Simulation summary

crystal & symmetry & theory & formation energy [eV per atom] \\
\hline
GdScS₃ & Pnma, #62 & DFT-PBE & -2.02 \\
cubic Laves phase LuIr₂ & - & hybrid DFT (HSE06) & -0.85 \\